First-principles data

RPBE//rev-vdW-DF2 gives the dissociation step *CHCO → *CH + *CO on the (110) facet of Mo an activation barrier from the adsorbed reactant of 0.75 eV.